Simulation summary

Within r2SCAN meta-GGA, ScZrSnC [P63mc] is found to have a real part of the dielectric function at 633 nm of 2.3 and an ε″(633 nm) of 20.
tetragonal lead mercury oxide PbHgO [P4/nmm] was studied in r²SCAN+rVV10, where its lightness (L*) equals 68, its CIELAB red-green coordinate a* equals 1, its color parameter b* equals -10 and its CIE 1976 a,b chroma equals 10.
Within r2SCAN meta-GGA, InMo2O7F [P2/c] is found to have a DOS effective mass md* of the conduction band of 0.99 m0, a 300 K effective density of conduction-band states NC of 2.5e+19 cm⁻³, an energy separation between the two lowest conduction bands of 0.16 eV, a valence-band hole effective mass of 2.4 m0, a hole density-of-states effective mass of 5.5 m0 and an effective valence band density of states (300 K) of 3.2e+20 cm⁻³.
Within r²SCAN shifted to the HSE06 gap, monoclinic lead tin vanadium oxide PbSnV2O8 [C2/m] is found to have a direct absorption onset at α = 1 μm⁻¹ of 4.30 eV, a calculated E_onset − Eg of 0.08 eV, a direct absorption onset at α = 10 μm⁻¹ of 4.59 eV, a direct-transition absorption coefficient α(589 nm) of 0.00 per μm and an ideal solar cell efficiency for a 0.5 μm thick absorber with direct absorption only of 0.0 %.
Within r2SCAN meta-GGA, tetragonal Ag2AuInMg2Sc2 [P-4m2] is found to have a stiffness coefficient c11 of 143 GPa, a stiffness coefficient c12 of 34.2 GPa, a stiffness coefficient c13 of 69.4 GPa, a stiffness coefficient c33 of 100 GPa, a stiffness coefficient c44 of 55.8 GPa and a stiffness coefficient c66 of 16.0 GPa.
Within r2SCAN meta-GGA, hexagonal lanthanum cobalt gallium silicide La3CoGa3Si2 [P-62m] is found to have a d ln M/d ln V of 2.85 and a bulk modulus of elasticity of 71.6 GPa.
Within r2SCAN meta-GGA, monoclinic B2Li2Se5 [C2/c] is found to have a hull distance of 0.0 meV per atom, a cohesive energy per atom of 3.74 eV atom⁻¹ and a ρ of 4.27 g/cm^3.
Within r2SCAN meta-GGA, tetragonal lanthanum iron iridium phosphide La2FeIr3P4 [P-4m2] is found to have a ρλ along the worst axis of 51.7 ×10⁻¹⁶ Ω m².
CuSbS3 [R-3] was studied in r²SCAN+rVV10, where its ⟨V_Bader⟩(Cu) equals 14.1 Å³, its ⟨V_Bader⟩(Sb) equals 15.3 Å³ and its ⟨V_Bader⟩(S) equals 24.7 Å³.
hexagonal intermetallic Zr3Co2AuAl3 [P-62m] was studied in r²SCAN + SOC, where its Co orbital magnetic moment (spin quantization axis along c) equals 0.044 μB and its m_orb(Co) for M ∥ a equals 0.050 μB.
tetragonal yttrium hafnium nitride Y4HfN5 [I4] was studied in r2SCAN meta-GGA, where its real part of the dielectric function at 633 nm equals 2.4 and its ε″(633 nm) equals 0.38.
Within r2SCAN meta-GGA, orthorhombic intermetallic ScPdAg2 [Pmmn] is found to have a main component Vzz of the EFG tensor at Sc of -1.76 ×10²¹ V/m², an asymmetry parameter of the electric field gradient at Sc of 0.79, a Sc quadrupolar coupling magnitude of 9.39 MHz, a highest nuclear quadrupole resonance frequency of scandium of 1.88 MHz, a main component Vzz of the EFG tensor at Pd of 14.6 ×10²¹ V/m² and an asymmetry parameter of the electric field gradient at Pd of 0.46.
tetragonal palladium tin telluride Pd12Sn3Te [P4/mmm] was studied in r2SCAN meta-GGA, where its unscreened Drude ħω_p equals 2.94 eV, its minimum unscreened ħω_p over polarizations equals 2.27 eV, its lowest-energy plasmon equals 21.05 eV, its localized surface plasmon resonance quality factor −ε1/ε2 at 633 nm equals 0.17, its opaque-surface solar absorptance α_sol equals 36 % and its daylight transmittance of a 10 nm film equals 16 %.
tetragonal dysprosium iron silicide DyFeSi [P4/nmm] was studied in r2SCAN meta-GGA, where its lightness (L*) equals 73, its CIELAB red-green coordinate a* equals 4, its color parameter b* equals 3 and its CIE 1976 a,b chroma equals 5.
Within r2SCAN meta-GGA, NiZnSb [F-43m] is found to have a R at λ = 450 nm of 61 %, a R at λ = 550 nm of 43 %, a R at λ = 633 nm of 37 % and a R at λ = 650 nm of 36 %.
Within r2SCAN meta-GGA, BiZnInS4 [Imma] is found to have a stiffness coefficient c11 of 107 GPa, a stiffness coefficient c12 of 43.2 GPa, a stiffness coefficient c13 of 53.7 GPa, a stiffness coefficient c22 of 117 GPa, a stiffness coefficient c23 of 59.3 GPa and a stiffness coefficient c33 of 97.9 GPa.
Within r2SCAN meta-GGA, beta-Cl3NY2 [C2/m] is found to have a bulk/shear modulus ratio of 1.41, a longitudinal wave speed cL of 3.84 km/s, a shear wave velocity of 2.32 km/s, a mean sound velocity vm of 2.57 km/s, a Debye temperature TD of 269 K and a κ_min of 0.58 W m⁻¹ K⁻¹.
dolomite-type B2BaO6Ti was studied in r2SCAN meta-GGA, where its enthalpy of formation equals -3.1 eV atom⁻¹.
hexagonal intermetallic ZrNiSn [P6_3mc] was studied in r2SCAN meta-GGA, where its Ni–Sn nearest-neighbor distance equals 2.61 Å and its Zr–Ni nearest-neighbor distance equals 2.67 Å.
Within r2SCAN meta-GGA, tetragonal intermetallic TiPd12In3 [P4/mmm] is found to have a Ti 3d orbital occupancy per atom of 2.6, a band center ε_3d − EF of occupied Ti states of -2.44 eV, a Pd 4d orbital occupancy per atom of 9.3, a band center ε_4d − EF of occupied Pd states of -2.62 eV, an In 5s orbital occupancy per atom of 1.1 and a band center ε_5s − EF of occupied In states of -5.80 eV.
trigonal rubidium lead manganese bromide Rb3PbMn2Br9 [P-3m1] was studied in HSE06 hybrid DFT, where its calculated min. direct gap equals 4.02 eV and its calculated band gap in the presence of spin-orbit coupling equals 3.14 eV.
Within r2SCAN meta-GGA, Na2MgGeS4 [I-4] is found to have a DOS effective mass md* of the conduction band of 1.2 m0, a 300 K effective density of conduction-band states NC of 3.3e+19 cm⁻³, an energy separation between the two lowest conduction bands of 1.08 eV, a valence-band hole effective mass of 2.0 m0, a hole density-of-states effective mass of 2.1 m0 and an effective valence band density of states (300 K) of 7.6e+19 cm⁻³.
monoclinic CaCoO6Te [C2] was studied in r²SCAN+U, where its O 2p orbital occupancy per atom equals 5.0 and its band center ε_2p − E_VBM of occupied O states equals -2.52 eV.
tetragonal intermetallic MnIr3 [I4/mmm] was studied in r2SCAN meta-GGA, where its ⟨V_Bader⟩(Mn) equals 9.0 Å³ and its ⟨V_Bader⟩(Ir) equals 15.6 Å³.